PtAlO2 [R-3m] / r2SCAN / magnetic moment: 0.00 μB per atom
TiIr₂O₆ [Pmn2₁] / r2SCAN / ΔEf: -1.71 eV/atom
Ba₅CuC₂O₂ [P2/m] / r2SCAN / ΔEf: -1.11 eV/atom
Ag₃ZrNbS₅ [P1] / r2SCAN+rVV10 / mean atomic volume: 20.6 Å^3/atom
NdZr₃Ta₂ [Pm], spin-paired calculation / r2SCAN / calculated density: 9.17 g/cm³ / electronic density of states at the Fermi level N(EF): 1.062 per eV per atom
Cs4Cu5ZnHf2F24 [C2/m] / r2SCAN+U / shear modulus of elasticity: 20 GPa / E-modulus: 52 GPa
GeBO₂ [C2], compare: mixture / PBEsol / GGA-PBEsol atomic volume: 14.90 Å^3/atom / PBEsol formation energy: -1.734 eV/atom
Mo₉Ge [I4₁/a] / r2SCAN / mean atomic volume: 15.5 Å^3/atom
MnWN₂ [P6₃/mmc], (10-14) slab / r2SCAN (remark: perhaps lowered by a distortion) / specific surface energy: 2.32 J/m2
KBaNbMoO₆ [P-43m] / r2SCAN / ΔEf: -2.72 eV/atom
Lu₃ZnN [Pm-3m] / r2SCAN / calculated density: 10.25 g/cm³ / E_compound − E_competing phases: 45 meV atom⁻¹ / cohesive energy of the solid: 4.80 eV/atom / electronic density of states at the Fermi level N(EF): 0.29 per eV per atom
Cs₂PtAs₂ [Cmcm] / r2SCAN / calculated density: 5.89 g/cm³ / E_compound − E_competing phases: -24 meV atom⁻¹ / cohesive energy of the solid: 3.21 eV/atom
AgHg₂InTe₄ [I-4] / r2SCAN+rVV10 / bulk elastic modulus: 44 GPa
MnZrF₈ [C2] / r2SCAN+U / mean atomic volume: 13.2 Å^3/atom
YMgIr2BeZn [Cm] / r2SCAN / calculated Eg: 0.00 eV
Li2CoO2 [P-3m1] / r2SCAN+U / largest local moment: 2.63 μB / spontaneous magnetization: 0.00 T / E(lowest non-FM order) − E(FM): -1 meV per magnetic atom
ThNI [Pnma] / HSE06 / calculated Eg: 3.84 eV
Fe2O3 [P-1] / r2SCAN linear response, Monte Carlo / Curie temperature from linear response: 951 K; vs measured: Fe2O3 (γ (maghemite), cubic): Curie temperature = 675 °C, or 948 K (varies with treatment)
In₃C₂ [P-3m1] / r2SCAN / magnetic moment: 0.00 μB per atom
CuSn₂O₃ [P-1] / r2SCAN+rVV10 / calculated density: 7.27 g/cm³ / E_compound − E_competing phases: 54 meV atom⁻¹ / cohesive energy of the solid: 4.68 eV/atom / electronic density of states at the Fermi level N(EF): 0.08 per eV per atom
InGaS₃ [Pnnm] / r2SCAN+rVV10 / calculated density: 4.17 g/cm³ / E_compound − E_competing phases: -8 meV atom⁻¹ / cohesive energy of the solid: 3.77 eV/atom
Ta₃O [R-3c], (10-11) slab / r2SCAN / work function: 3.79 eV
NaCo₂Se₂ [I4/mmm] / PBEsol / bulk elastic modulus: 53 GPa
Ti₂Si₅ [Fddd] / r2SCAN / calculated density: 4.01 g/cm³ / E_compound − E_competing phases: 173 meV atom⁻¹ / cohesive energy of the solid: 4.97 eV/atom / electronic density of states at the Fermi level N(EF): 0.41 per eV per atom